Computed values

HSE06-D3(BJ)//r2SCAN+rVV10 run on OH-terminated amorphous SiO₂ (4.1 OH/nm²), reaction O-H* + O-Zr(NEtMe)3* → (O)2Zr(NEtMe)2* + HNEtMe (later ligand exchange; following O-H* + Zr(NEtMe)4 → O-Zr(NEtMe)3* + HNEtMe; the grafted Zr is bonded to one O of the surface), 1.45 nm² simulation cell (remark: not checked against measurements; one patch of a glass that a learned potential made) finished: reaction energy to the separated products at the best site found = -0.14 eV
rev-vdW-DF2 run on surface reaction AlBr₂_ads → AlBr_ads + Br_ads on single-crystal Mo(111) (remark: this method puts whole depositions too far uphill) finished: energy of reaction with all species adsorbed separately = -0.46 eV
optB88-vdW//rev-vdW-DF2 run on SiO_ads → O_ads + Si_ads on the (101̄5) surface of ruthenium (remark: not checked against measurements) finished: energy of reaction with all species adsorbed separately = -0.18 eV
rev-vdW-DF2 run on H atom transfer from adsorbed CH₃CCH₂ to the Si-terminated C54-TiSi₂(111) surface, leaving CH₃CCH* (remark: not checked against measurements) finished: energy of reaction with all species adsorbed separately = -0.06 eV
RPBE//rev-vdW-DF2 run on Langmuir–Hinshelwood step cyclo[C(CH₂CH₃)(O)CHCHCHCH](a) + O(a) → cyclo[C(CH₂CH₃)(O)CHCCHCH](a) + OH(a) over Ir(211) (remark: not checked against measurements) finished: energy of reaction with all species adsorbed separately = 0.77 eV
RPBE//rev-vdW-DF2 run on RhCl(CO)(ads) → RhCl(ads) + CO(ads) on Rh(211) (remark: this method puts whole depositions too far uphill) finished: energy of reaction with all species adsorbed separately = -0.23 eV
ωB97M-V//r2SCAN+rVV10 run on a-HfO₂ with a surface OH coverage of 6.7 per nm², reaction O-H* + HfCp2Cl2 → O-Hf(C5H5)Cl2* + CpH (HfCp2Cl2 = dichlorobis(cyclopentadienyl)hafnium) at a full inhibitor layer of acetic acid (bound by AcOH + OH* → C2H3O2* + H2O; 6.7 per nm²), less one molecule per cell,, 1.19 nm² periodic slab model (remark: not checked against measurements; a surface atom is drawn up, over an unknown barrier; one patch of a glass that a learned potential made) finished: E(adsorbed products) − E(separated reactants) = -1.07 eV, reaction energy including product desorption, relative to the separated reactants = -0.60 eV
rev-vdW-DF2 run on reaction cyclo[CH(SiCl3)CHCHCHCH]* → cyclo[CH(SiCl2)CHCHCHCH]* + Cl* on Si-terminated TiSi(210) (axes b < c < a) (remark: not checked against measurements) finished: energy of reaction with all species adsorbed separately = -1.64 eV
r2SCAN+rVV10//rev-vdW-DF2 run on the reaction Ti(CH3)(NH3)Cl3* → Ti(CH3)(NH2)Cl3* + H* on N/Ti-terminated TiN(100) (remark: this method puts whole depositions too far uphill) finished: energy of reaction with all species adsorbed separately = 0.37 eV
HSE06-D3(BJ)//r2SCAN+rVV10 run on Si(111):H with one H per top Si, etch step (*Si)SiH3 → *SiH + SiH2(g) (SiH2 leaving), in-plane supercell area: 1.15 nm2 (remark: r2SCAN+rVV10 missed its lab check on desorption; a structure isn't fully relaxed) finished: ΔE_rxn (to separated products) = 3.06 eV
r2SCAN+rVV10//rev-vdW-DF2 run on the reaction Ru(dmbd)(CO)2* → Ru(CO)2* + dmbd* on Ru/Si-terminated CsCl-type RuSi(110), dmbd: 2,3-dimethylbutadiene (remark: this method puts whole depositions too far uphill) finished: energy of reaction with all species adsorbed separately = 0.04 eV
optB88-vdW//r2SCAN+rVV10 run on amorphous Si₃N₄ with 4.3 NH₂ and 4.3 NH per 100 Å² of surface, reaction [C2H3O2]* + Ru(dmbd)(CO)3 → [C2H3O2]Ru(dmbd)(CO)2* + CO (Ru(dmbd)(CO)3 = tricarbonyl(2,3-dimethylbutadiene)ruthenium) at a full inhibitor layer of acetic acid (bound by AcOH + NH2* → C2H3O2* + NH3; 4.3 per nm²), less one molecule per cell,, 1.16 nm² periodic slab model (remark: not checked against measurements; its edge-sharing tetrahedra may be unusually reactive; one patch of a glass that a learned potential made; the slab has a lower form) finished: E(adsorbed products) − E(separated reactants) = 0.43 eV, reaction energy including product desorption, relative to the separated reactants = 0.75 eV